Simulation summary

GaN (gallium nitride), substitutional Rh impurity at the Ga site, charge 0, spin 1, about C3v symmetry, nucleus: Ga with 4 N at 1.92 to 1.95 Å, 3.22 Å from the atom with the most spin, mean of 6 alike | PBEsol on HSE06 geometries | C<sub>Q</sub>(⁶⁹Ga): -5.55 MHz | atomic spin population (Voronoi partitioning): 0.014 electrons
Ge (germanium) (P6<sub>3</sub>/mmc), O_Ge at the (0001) I3 (T2) stacking fault, net charge 0 e | r²SCAN (VASP) (remark: not checked against measurements) | segregation energy at the site closest to the fault plane (negative = bound): 0.081 eV | segregation energy at the lowest-energy site near the fault (negative = bound): 0.057 eV | Δγ per 1% of sites (dilute random solution estimate): 8.4 mJ/m²
extra O atom at an interstitial site near the amorphous HfO<sub>2</sub>/amorphous In<sub>2</sub>O<sub>3</sub> interface, distance to interface 1 = 6.9 Å, in a-In<sub>2</sub>O<sub>3</sub>, CN(O) = 2 at q = +2, CN(In) = 4 at q = -2 | HSE06 (remark: one site in one model; a metastable level; the glass itself may hold the carrier; its depth differs with its charge; this method missed its lab check) | (+1/0) charge transition level above the a-HfO<sub>2</sub> VBM: 1.49 eV | E<sub>c</sub> − E(+1/0), amorphous HfO<sub>2</sub>: 4.06 eV | (-1/-2) charge transition level above the a-In<sub>2</sub>O<sub>3</sub> VBM: 1.20 eV | E<sub>c</sub> − E(-1/-2), amorphous In<sub>2</sub>O<sub>3</sub>: 0.84 eV | (-1/-2) charge transition level above the a-HfO<sub>2</sub> VBM: 1.38 eV | E<sub>c</sub> − E(-1/-2), amorphous HfO<sub>2</sub>: 4.17 eV
an N vacancy with added Cl near the interface of SiO2 on GaN(1-100), 0.5 Å into the GaN from interface 1 | HSE06 (remark: one site in one model; the defect moves or rebonds away from this site; includes a wider rearrangement of the stack; not checked against measurements) | passivation energy ΔE<sub>pass</sub> w.r.t. molecular Cl<sub>2</sub> at E<sub>F</sub> − E<sub>VBM</sub> = E<sub>g</sub>/2 in GaN (< 0 if exothermic): -1.51 eV | passivation energy E<sub>pass</sub> (HCl in, 1/2 H<sub>2</sub> out, negative = exothermic) at midgap Fermi level of GaN: -0.53 eV